First-principles data

DFT (r2SCAN) gives Sc₅SbSe₅ (C2/m) an energy of formation of -1.8 eV/atom.
As measured, GeSeS (α) has a density of 4 g/cm³. r²SCANh gives GeSeS (I2₁2₁2₁) a calculated least direct gap of 3.00 eV, a calculated band gap with spin-orbit coupling of 2.88 eV, a density of 3.90 g/cm³ and an energy above competing phases of 14 meV/atom.
DFT (r2SCAN) gives EuGe2-type SrGe₂ a resistivity at 300 K of a square wire 8 nm wide in r2SCAN, with any correction for spin-orbit coupling of 148.1 μΩ cm, a Drude lifetime of the electrons at 300 K of 34.8 fs, a phonon-limited resistivity at 77 K by Ziman's formula in r2SCAN, with any correction for spin-orbit coupling of 9.73 μΩ cm, a plasma energy in r2SCAN of 1.58 eV, a rise of the phonon-limited resistivity with temperature at 300 K in r2SCAN, with any correction for spin-orbit coupling of 0.357 % per K and a ratio of the highest to the lowest resistivity by direction in r2SCAN, with any correction for spin-orbit coupling of 2.65.
DFT (r2SCAN) gives monoclinic GaAlO₃ (C2/m) a mean electron mass of 0.36 m_e.